Computed values

Ge2 N4 Sn1 in R3m | DFT (PBEsol) (remark: doubtful) | hole conductivity effective mass (directional harmonic mean): 0.867 m₀
ordered Ta0.5Nb0.5P in P-6m2 | DFT (PBE) | density ρ: 8.729 g/cm³ | average nearest-neighbor distance ⟨d_NN⟩: 2.543 angstrom | a-axis lattice constant: 3.324 angstrom | lattice constant c: 6.675 angstrom | mean bond length between the P site and its 6 nearest neighbours: 2.543 angstrom